Simulation summary

PBEsol predicts that LaYbSe<sub>2</sub>S (#36) (uniaxial strain ∥ [010]: +1.5%) (remark: 4f levels left out) has a direction-averaged hole mass m<sub>h</sub> (harmonic mean) of 0.482 m₀, a ΔE vs. the undeformed cell of 0.906 meV per atom and an applied uniaxial stress (σ > 0 for tension) of 0.818 GPa.

MN15-L predicts that InSbSSe<sub>2</sub> (#156) has a direction-averaged hole mass m<sub>h</sub> (harmonic mean) of 0.574 m₀.

r2SCAN+rVV10 predicts that ICl3 (P-1) (at 1 GPa) has a direction-averaged hole mass m<sub>h</sub> (harmonic mean) of 2.007 m₀.

r2SCAN+D3(BJ) predicts that Xe (Fm-3m) has a direction-averaged hole mass m<sub>h</sub> (harmonic mean) of 1.514 m₀.

MS0 predicts that Kr (#225) (at a pressure of 4 GPa) (remark: doubtful) has a direction-averaged hole mass m<sub>h</sub> (harmonic mean) of 1.266 m₀.

MS0 gives BaRhAsO<sub>6</sub> (#163) a direction-averaged hole mass m<sub>h</sub> (harmonic mean) of 1.987 m₀ and a highest spin moment of any atom of 1.023 μ_B.

SCAN predicts that CaCdOS (P63mc) (+0.5% uniaxial strain along [0001]) has a direction-averaged hole mass m<sub>h</sub> (harmonic mean) of 0.561 m₀.

optB88-vdW gives Zn4SeTe2S (Cm) a direction-averaged hole mass m<sub>h</sub> (harmonic mean) of 0.264 m₀.

HSE06 predicts that Tl2SCl4Br2 (I4/mmm) (remark: doubtful: two programs disagree under PBEsol) has a direction-averaged hole mass m<sub>h</sub> (harmonic mean) of 1.917 m₀.

rVV10 predicts that CH<sub>7</sub>Al<sub>3</sub>O (#2) (at the lattice parameters of CH<sub>7</sub>Ga<sub>3</sub>O) has a direction-averaged hole mass m<sub>h</sub> (harmonic mean) of 1.099 m₀.

PBEsol gives Sb<sub>2</sub>S<sub>3</sub> (#167) (at a pressure of 1.5 GPa) (remark: doubtful: it relaxed to a cell whose proportions differ from the given one's by over 8%) a direction-averaged hole mass m<sub>h</sub> (harmonic mean) of 0.230 m₀ and a median photon energy hν for optical transitions of 2.629 eV.

LDA predicts that V<sub>2</sub>O<sub>5</sub> (#2) has a direction-averaged hole mass m<sub>h</sub> (harmonic mean) of 2.400 m₀.